Calculated properties

Crystal & Symmetry & Functional & Remark & Intraband plasma frequency ω$_p$ (E ∥ c) [eV] \\
\hline
rhombohedral SrSi$_2$ & R$\bar{3}$m & DFT-PBEsol & doubtful & 2.386 \\